First-principles data

Within hybrid DFT (HSE06), MnZnNa2Cl6 in R3, rhombohedral is found to have a magnetization M of 0.50 μ_B/atom.